MgMoRuIr [F-43m]
functional: DFT (LDA)
atomic volume: 14.3 Å^3/atom

monoclinic BeCd2Te3 [Cc]
functional: DFT-HSE06
atomic volume: 30.3 Å^3/atom

tetragonal LaTi2Ga2 [I4/mmm]
functional: PET-OMat-S (machine-learned potential)
ΔHf: -0.38 eV per atom

trigonal B2NP [P3m1]
functional: AM05
average electron effective mass: 0.41 mₑ

In2PAs [R3m]
functional: HSE03
atomic volume: 27.2 Å^3/atom

rhombohedral BiSb7 [R3m]
functional: MACE-MPA-0 (machine-learned potential)
bulk modulus B: 35 GPa

monoclinic ordered In0.5Ga0.5S [P21/m]
functional: DFT (LDA)
lowest Γ-point phonon frequency excluding acoustic modes (imaginary reported as negative): 34.22 cm-1

cubic Ni4SnSiO8 [F-43m], at 2 GPa
functional: PBEsol+DMFT
calculated band gap Eg: 3.71 eV

tetragonal Ba2CaRuO6 [I4/m]
functional: DFT-r2SCAN
remark: not the ground state; doubtful
elastic modulus C13: 78.63 GPa
elastic modulus C33: 209.6 GPa
elastic modulus C44: 49.07 GPa
largest local spin magnetic moment μ_spin: 1.202 μB
polycrystalline Poisson's ratio ν (Hill average): 0.297
aggregate compressional wave velocity VP: 5.832 km s⁻¹

orthorhombic Al2Te5 [Cmc21]
functional: DFT (LDA)
atomic volume: 31.2 Å^3/atom

triclinic AgAlP2Se5S [P1]
functional: r2SCAN+D3(BJ)
average electron effective mass: 0.27 mₑ

Sr2N2Cl [C2/c], -3% biaxial strain in the (001) plane
functional: DFT (LDA)
density of states N(E) averaged over approximately EF ± 0.2 eV: 0.450 states/eV per atom

rhombohedral In7N2P4As [R3m]
functional: PET-OMat-S (machine-learned potential)
lowest Γ-point phonon frequency excluding acoustic modes (imaginary reported as negative): 27.81 cm-1

h-BN-type magnesium oxide
functional: DFT-HSE06
calculated lowest direct band-gap energy E_dir: 5.048 eV
lab value: MgO (Fm-3m): band gap 7.6 eV

rhombohedral Ba3Sc4O9 [R-3]
functional: DFT-PBEsol
remark: without LO-TO splitting
ω_max(Γ): 717 cm-1

tetragonal ordered Sn0.5Ge0.5O2 [I-4m2], -0.8% biaxial strain in the (001) plane
functional: GW (G₀W₀@r2SCAN)
calculated band gap Eg: 3.60 eV